r2SCAN+rVV10 run on SrScSb [I4/mmm] finished: calculated band gap = 0.0 eV